First-principles data

crystal & system & theory & remark & aluminum 2p3/2 ionisation energy referred to the adsorbate-free surface's vacuum level after calibration against a single measured line [eV] \\
\hline
amorphous Al$_2$O$_3$ with a surface OH density of 7.2 nm⁻² & surface Al atom (bonded to 5 O, and to N of the adsorbate; 1.9 Å below the adsorbate-free surface's top heavy atom) beside intact adsorbed 1,2,4-triazole, areal coverage of 0.90 per square nanometer & HSE06 ΔSCF on r2SCAN+rVV10 geometries & one small patch, and a learned potential made the glass; the surface is metastable, as it has a lower form; its calibration, in a metal, may not carry over & 79.67 \\